Formula; Theory; Nearest-neighbor Ta distance at the saddle point of the minimum-barrier hop [Å]; Adatom z coordinate at the saddle point of the easiest hop, with the clean surface's topmost atom at z = 0 [Å]; net atomic charge from Bader analysis at the saddle of the easiest hop [e]; Absolute Hirshfeld spin moment of the adatom at the saddle point of the easiest hop [μB]
a single Mn adatom on Ta(110) under 3% of biaxial tension; r2SCAN+rVV10; 2.64; 2.11; 0.02; 4.41